Simulation summary

We ran r2SCAN+rVV10 on S1 Se3 Sn3 [P2$_1$/m, no. 11] and found that its shear modulus is 18.6 GPa, its Young's modulus E is 47.2 GPa, its negative ratio of transverse to axial strain is 0.27, its density ρ is 5.66 g/cm³, its bulk modulus B is 30.0 GPa and its universal anisotropy factor A$_U$ is 1.1.
When N1 Pd1 Sr1 [P4$_2$/mmc, no. 131] is calculated with DFT-r2SCAN, the formation energy per atom is -0.60 eV per atom.
We ran DFT-r2SCAN on Nb6 Pd1 Pt1 [Pm$\bar{3}$, no. 200] and found that its N(E$_F$) is 1.06 per eV per atom.
When Co1 Si2 Y2 [C2/m, no. 12] is calculated with DFT-r2SCAN, the magnetic moment per atom is 0.26 μ_B/atom.
We ran r2SCAN+rVV10 on KCdAuS2 [P2/c] and found that its formation energy per atom is -0.82 eV per atom.
We ran r2SCAN+rVV10 on K3ZnCl5 [I4/mcm] and found that its n-type DOS effective mass is 0.47 m0, its conduction band effective density of states N$_c$ at 300 K is 8.2e+18 cm⁻³, its energy offset of the second conduction band from the first is 1.38 eV, its effective hole mass is 5.1 m0, its valence-band density-of-states effective mass is 3.9 m0 and its valence band effective density of states N$_v$ at 300 K is 1.9e+20 cm⁻³.
We ran DFT-r2SCAN on TlPF6 [R-3] and found that its electric field gradient V$_{zz}$ at Tl is -0.42 ×10²¹ V/m², its asymmetry parameter of the electric field gradient at Tl is 0.00, its electric field gradient V$_{zz}$ at P is -0.068 ×10²¹ V/m², its asymmetry parameter of the electric field gradient at P is 0.00, its electric field gradient V$_{zz}$ at F is 19.3 ×10²¹ V/m² and its asymmetry parameter of the electric field gradient at F is 0.08.
When Al1 Nb6 Sn1 [Amm2, no. 38] is calculated with DFT-r2SCAN, the average Bader charge of Nb is 0.20 e, the average Bader charge of Al is -0.19 e and the average Bader charge of Sn is -0.98 e.
When Ge3 Ni4 Sb1 Y2 [P$\bar{4}$m2, no. 115] is calculated with DFT-r2SCAN, the worst-axis resistivity scaling figure of merit ρ$_0$ × λ is 17.0 ×10⁻¹⁶ Ω m².
We ran DFT-r2SCAN on Ir5 Ru1 V2 [Pbam, no. 55] and found that its real part ε$_1$ of the complex permittivity for 633 nm light is 0.51 and its dielectric loss factor ε″ at 633 nm wavelength is 43.
When La5Pd5Zn2 [C2/m] is calculated with DFT-r2SCAN, the intraband plasma frequency is 2.76 eV, the rms electron group velocity at E$_F$ is 3.52 ×10⁵ m/s, the product of resistivity and mean free path is 24.2 ×10⁻¹⁶ Ω m², the minimum unscreened plasma frequency is 2.13 eV, the largest principal plasma frequency is 3.27 eV and the ρλ along the most favorable axis is 18.0 ×10⁻¹⁶ Ω m².
When Mn1 Ni4 Pt1 [Cmmm, no. 65] is calculated with DFT-r2SCAN, the absorptive part of the interband relative permittivity at 0.5 eV is 55, the absorptive part of the interband relative permittivity at 0.75 eV is 43, the absorptive part of the interband relative permittivity at 1 eV is 37, the absorptive part of the interband relative permittivity at 1.25 eV is 38, the absorptive part of the interband relative permittivity at 1.5 eV is 31 and the absorptive part of the interband relative permittivity at 2 eV is 25.
When Hf2TiAuN [P4/mmm] is calculated with DFT-r2SCAN, the magnetic moment per atom is 0.00 μ_B/atom.
We ran DFT-HSE06 on La1 O6 Pa1 Ra2 [Fm$\bar{3}$m, no. 225] and found that its computed band gap is 4.89 eV.
When N4 O2 Ti9 [P$\bar{3}$c1, no. 165] is calculated with DFT-r2SCAN, the perceptual lightness L* is 75, the CIELAB a* is 0.00, the b* is 2 and the CIE 1976 a,b chroma is 2.
We ran r2SCAN+rVV10 on As3 Ca5 [P6$_3$/mcm, no. 193] and found that its mean Ca Bader volume is 15.6 Å^3 and its mean As Bader volume is 41.2 Å^3.
When Ga4 Hg1 Mn1 S8 [P$\bar{4}$, no. 81] is calculated with DFT-r2SCAN, the Ga 4p PDOS per atom integrated over occupied states is 1.7, the S 3p PDOS per atom integrated over occupied states is 4.7 and the occupied S 3p band center relative to the valence band maximum is -2.40 eV.
When C$_6$H$_7$NS [P$\bar{1}$, no. 2] is calculated with r2SCAN + spin-orbit coupling, the spin splitting of the valence band is 0.00 meV, the k-linear spin-splitting coefficient of the valence band is 0.00 eV Å, the spin-orbit-induced spin splitting in the conduction band is 0.00 meV and the conduction-band spin-splitting coefficient α is 0.00 eV Å.
We ran DFT-r2SCAN on Er2 S4 Yb1 [Pnma, no. 62] and found that its Er 5d PDOS per atom integrated over occupied states is 1.8, its Yb 5d PDOS per atom integrated over occupied states is 1.6, its Yb 4f PDOS per atom integrated over occupied states is 13.7, its barycentre of the filled part of the Yb 4f band referenced to the Fermi energy is -0.18 eV, its S 3p PDOS per atom integrated over occupied states is 4.7 and its barycentre of the filled part of the S 3p band referenced to the Fermi energy is -4.15 eV.
We ran r2SCAN+U on Ca1 Cl6 Cs2 Pu1 [Fm$\bar{3}$m, no. 225] and found that its local magnetic moment on Pu is 5.46 μB.
When Al1 Cu2 Ga1 S4 [I$\bar{4}$, no. 82] is calculated with DFT-r2SCAN, the hull distance is 1 meV per atom, the cohesion energy is 4.09 eV per atom and the density ρ is 3.96 g/cm³.
When CuAsF$_6$ (copper(I) hexafluoroarsenate) [Fm$\bar{3}$m, no. 225] is calculated with DFT-r2SCAN, the V/N is 14.7 Å3/atom.
We ran DFT-r2SCAN on Fe1 Ir4 [I4/m, no. 87] and found that its bulk modulus is 320 GPa.
We ran DFT-r2SCAN on Mg1 Sc2 Y1 [P4mm, no. 99] and found that its absorptive part of the interband relative permittivity at 0.5 eV is 57, its absorptive part of the interband relative permittivity at 0.75 eV is 43, its absorptive part of the interband relative permittivity at 1 eV is 33, its absorptive part of the interband relative permittivity at 1.25 eV is 28, its absorptive part of the interband relative permittivity at 1.5 eV is 20 and its absorptive part of the interband relative permittivity at 2 eV is 17.